Computed values

crystal, symmetry, system, method, result
YLuTi2O7, No. 5, -, MACE-MPA-0 (machine-learned potential), "Voigt–Reuss–Hill shear modulus 40.64 GPa; E_Hill 109.8 GPa; Hill-averaged Poisson ratio 0.351; longitudinal wave velocity of the polycrystalline aggregate 6.078 km/s; speed of sound (shear waves, polycrystal) 2.912 km/s; θ_D^el 396.6 K"
Pt2Hg3Se2Te3, No. 12, -, r²SCAN, density of states within about 0.2 eV of the Fermi energy 0.451 states/eV per atom
MnCoHfSi2, No. 119, -, DFT-LDA, lowest zone-center optical phonon frequency (negative if imaginary) 120.8 cm^-1
SrCaAg2AsP, P-3m1, +3% biaxial strain in the (0001) plane, HSE, lattice constant a 4.580 Å; lattice constant c 15.77 Å; crystal density 5.209 g/cm3; mean nearest-neighbour (NN) spacing 2.852 Å; shortest Sr–neighbor distance in the first coordination shell 3.330 Å; distance from Sr to its farthest first-shell neighbor 3.421 Å
K2HgSiSe4, I-42m, -, TPSS, electron band mass 0.32 m_e
Ta3Ru4Ti, No. 139, -, PET-OMat-S (machine-learned potential), lowest zone-center optical phonon frequency (negative if imaginary) 88.49 cm^-1
Fe3Co4Si, No. 139, -, PBEsol+SOC, density of states within about 0.2 eV of the Fermi energy 0.793 states/eV per atom; maximum spin magnetic moment on a single atom 2.678 μB; maximum absolute local orbital moment 0.059 μB
KLiTlSb, No. 160, -, CAM-B3LYP, mean atomic volume 33 A^3/atom